transition state of the gas-phase reaction MoO2Br2 + SiH3NHSiH3 → MoO2(N(SiH3)2)Br + HBr, singlet path; second reactant: a molecular model of an imide bridge; surface modeled: silicon nitride by ωB97X-D3(BJ) → imag. freq. (abs. value) 608 cm^-1, net charge of the first reactant fragment from Hirshfeld population analysis -0.05 e
the transition state of the gas-phase ligand exchange SiF4 + AlH(CH3)2 → SiHF3 + Al(CH3)2F, singlet path, step 2 of 2 by ωB97X-D3(BJ) → imag. freq. (abs. value) 83 cm^-1, r_Si–Al (extra reactant–reactant bond) 2.73 angstrom, Mayer bond order (MBO) of the additional Si–Al bond linking the reactants 0.18, net charge of the first reactant fragment from Hirshfeld population analysis -0.16 e
transition state of the gas-phase oxygen transfer MoO2F2 + CO → MoOF2 + CO2, along the triplet reaction path by ωB97X-D3(BJ) → imag. freq. (abs. value) 373 cm^-1, r_Mo–C (extra reactant–reactant bond) 2.33 angstrom, Mayer bond order (MBO) of the additional Mo–C bond linking the reactants 0.28, net charge of the first reactant fragment from Hirshfeld population analysis -0.19 e, excess of spin-up over spin-down electrons on the first reactant's atoms 1.76
activated complex in the gas-phase addition reaction between MoO2Br2 and HCHO that gives Mo(HCOO)(OH)Br2, step 2 of 2 on the triplet surface by ωB97X-D3(BJ) → imag. freq. (abs. value) 2140 cm^-1, r_Mo–C (extra reactant–reactant bond) 2.82 angstrom, Mayer bond order (MBO) of the additional Mo–C bond linking the reactants 0.12, net charge of the first reactant fragment from Hirshfeld population analysis -0.10 e, excess of spin-up over spin-down electrons on the first reactant's atoms 1.27
TS for the gas-phase reaction of HfI4 with Si(OCH3)(OSiH3)3 to give Hf(CH3O)I3 and SiI(OSiH3)3, singlet path; second reactant: a molecular model of a methoxy group; surface modeled: silica by ωB97X-D3(BJ) (remark: another of the model's groups binds in the highest saddle, which may lie too low) → imag. freq. (abs. value) 73 cm^-1, r_Hf–O (extra reactant–reactant bond) 2.26 angstrom, Mayer bond order (MBO) of the additional Hf–O bond linking the reactants 0.36, net charge of the first reactant fragment from Hirshfeld population analysis -0.05 e
the transition state of the gas-phase protolysis TiBr4 + (CH3)3CNH2 → Ti((CH3)3CNH)Br3 + HBr, singlet path by ωB97X-D3(BJ) → imag. freq. (abs. value) 823 cm^-1, net charge of the first reactant fragment from Hirshfeld population analysis -0.18 e
transition state of the gas-phase oxidative addition Ru(PhEt) + H2O → RuH(PhEt)(OH), triplet path; PhEt: ethylbenzene by ωB97X-D3(BJ) → imag. freq. (abs. value) 1216 cm^-1, net charge of the first reactant fragment from Hirshfeld population analysis 0.17 e, excess of spin-up over spin-down electrons on the first reactant's atoms 1.73
transition state of the gas-phase oxygen transfer Ru(PhEt) + N2O → RuO(PhEt) + N2, singlet path; PhEt: ethylbenzene by ωB97X-D3(BJ) → imag. freq. (abs. value) 118 cm^-1, d(Ru–N) of the shorter extra bond linking the two reactants 1.82 angstrom, bond order (Mayer) of the shorter extra ruthenium–nitrogen bond joining the two reactants 1.23, length of the longer additional bond between the reactants (Ru-N) 2.74 angstrom, Mayer bond order of the longer additional Ru-N bond between the two reactants 0.19, net charge of the first reactant fragment from Hirshfeld population analysis 0.55 e
the transition state of the gas-phase reaction MoOF4 + Si(OH)(NH2)3 → MoO(OSi(NH2)3)F3 + HF, singlet path; second reactant: a molecular model of a silanol on nitride; surface modeled: silicon nitride by ωB97X-D3(BJ) → imag. freq. (abs. value) 764 cm^-1, net charge of the first reactant fragment from Hirshfeld population analysis -0.10 e
the transition state of the gas-phase reaction Hf(N(CH3)2)3Cp + Si(NH2)4 → Hf(NHSi(NH2)3)(N(CH3)2)2Cp + HN(CH3)2, singlet path; second reactant: a molecular model of an amino group; surface modeled: silicon nitride by ωB97X-D3(BJ) (remark: another of the model's groups binds in the highest saddle, which may lie too low) → imag. freq. (abs. value) 1084 cm^-1, r_Hf–N (extra reactant–reactant bond) 2.42 angstrom, Mayer bond order (MBO) of the additional Hf–N bond linking the reactants 0.50, r_Hf–Si (extra reactant–reactant bond) 3.11 angstrom, Mayer bond order (MBO) of the additional Hf–Si bond linking the reactants 0.15, r_Hf–H (extra reactant–reactant bond) 2.33 angstrom
the transition state of the gas-phase reaction SiCl(CH3)3 + Si(NH2)4 → Si(CH3)3(NHSi(NH2)3) + HCl, singlet path, step 1 of 2; second reactant: a molecular model of an amino group; surface modeled: silicon nitride by ωB97X-D3(BJ) → imag. freq. (abs. value) 85 cm^-1, net charge of the first reactant fragment from Hirshfeld population analysis -0.24 e
abstraction transition state of AlH(CH3)2(g) + H(g) → AlH(CH2)(CH3)(g) + H2(g), doublet pathway by ωB97X-D3(BJ) → imag. freq. (abs. value) 1448 cm^-1, net charge of the first reactant fragment from Hirshfeld population analysis 0.02 e, excess of spin-up over spin-down electrons on the first reactant's atoms 0.56